SnZrCa$_2$P$_2$N$_2$ in P2/m, no. 10 | r²SCAN | mean distance from N to its 6 nearest neighbours: 2.639 Å | mean distance from P to its 6 nearest neighbours: 2.626 Å